Within r²SCAN, TlH2AsO4 [I-42d, No. 122] is found to have an average volume of thallium atoms by Bader partitioning of 30.6 Å³, an average volume of hydrogen atoms by Bader partitioning of 1.2 Å³, an average volume of arsenic atoms by Bader partitioning of 8.1 Å³ and an average volume of oxygen atoms by Bader partitioning of 17.2 Å³.
Within r²SCAN, Sn2CaBa2 [C2/m, No. 12] is found to have a B/G of 1.55, a longitudinal elastic wave velocity (v_l) of 3.29 km/s, a transverse speed of sound of 1.94 km/s, a mean acoustic wave velocity of 2.15 km/s, a Debye characteristic temperature of 188 K and a minimum lattice thermal conductivity κ_min of 0.34 W/m·K.